According to r2SCAN meta-GGA, CsTlV2O6 (C2/c) has a V_zz(V) of -4.05 ×10²¹ V/m², an EFG asymmetry (V) of 0.69, a size of the V NMR quadrupolar coupling C_Q of 5.09 MHz and a maximum vanadium nuclear quadrupole resonance (NQR) frequency of 1.04 MHz.
At the r2SCAN+rVV10 level, Rb8CmO6 (P-1) shows a per-atom electron population of the occupied O(2p) states of 5.2 and a centroid of the occupied O 2p PDOS (E_VBM = 0) of -1.35 eV.
According to r2SCAN meta-GGA, BaTiTeO6 (P-31c) has a mean Bader basin volume V_Bader of Ba of 25.8 Å3, a mean Bader basin volume V_Bader of Ti of 6.9 Å3, a mean Bader basin volume V_Bader of Te of 8.6 Å3 and a mean Bader basin volume V_Bader of O of 15.8 Å3.
At the r2SCAN meta-GGA level, MnRuZn2 (I4/mmm) shows a reflection dip wavelength λ_dip of 680 nm and a dip reflectivity R_dip of 49 %.